GaAs, (Si_Ga + Hᵢ) complex, charge +1, spin 1/2, about C3v symmetry, nucleus: As with 1 H at 1.86 Å and 3 Ga at 2.43 Å, with the most spin
functional: DD-PBE0 on HSE06 geometries
remark: this charge is never the stable one; the isotropic part lacks core polarization
Fermi contact hyperfine constant of ⁷⁵As: 106 MHz
⁷⁵As anisotropic hyperfine constant b (A∥ = a + 2b): 179 MHz